Computed values

Compound; Space group; System; Functional; Mean atomic volume [A^3/atom]
LiPd2In; Fm-3m, cubic; -; r²SCAN+D3(BJ)-ATM; 15.3
LiCu3TiTe4; P-43m; +4.5% biaxial strain in the (111) plane; PET-MAD-S 1.6 (machine-learned potential); 26.3